indium gallium oxide (amorphous, 3 In per 1 Ga), O atom (bonded to 4 In at 2.10 to 2.28 Å), quenched structure 6, no defects; r2SCAN with semicore states (remark: such values missed their lab check; a learned potential made the glass); quadrupole coupling C_Q of ¹⁷O: 2.70 MHz
amorphous Ga-Zn oxide (Ga:Zn = 2:1), O atom (bonded to 2 Ga and 1 Zn; 2.76 Å from the defect) at interstitial H (charge +1; as a hydroxyl; nearest metals Ga at 2.3 Å, Ga at 2.5 Å, Ga at 2.5 Å, Ga at 2.7 Å and Zn at 2.8 Å); LAK on r2SCAN geometries (remark: such values missed their lab check; a learned potential made the glass; includes a lasting rearrangement of the glass); quadrupole coupling C_Q of ¹⁷O: 4.78 MHz
gallium zinc oxide (amorphous, 5 Ga per 1 Zn), O atom (bonded to 3 Ga; 3.45 Å from the defect) at an O vacancy with two H 2.7 and 4.2 Å away (charge +2; as one H on metal and a hydroxyl; the missing O was bonded to 3 Ga; the metals nearest to the vacant site are Ga at 2.0 Å, Ga at 2.1 Å, Ga at 2.4 Å, Ga at 2.8 Å and Ga at 3.4 Å); HSE06 on r2SCAN geometries (remark: such values missed their lab check; a learned potential made the glass); quadrupole coupling C_Q of ¹⁷O: 5.97 MHz
amorphous phase of In-Ga-Zn-O with 2:1:2 cation stoichiometry, O atom (bonded to 1 In, 1 Ga and 1 Zn at 1.83 to 2.16 Å), quenched structure 6, no defects; LAK on r2SCAN geometries (remark: such values missed their lab check; a learned potential made the glass); quadrupole coupling C_Q of ¹⁷O: 4.60 MHz